{"formula": "amorphous Si81Sr19 oxynitride with 57% N", "xc": "r2SCAN with HSE06's shift", "remark": "a learned potential made the glass", "computed Tauc gap [eV]": 5.004, "refractive index at 633 nm": 1.811}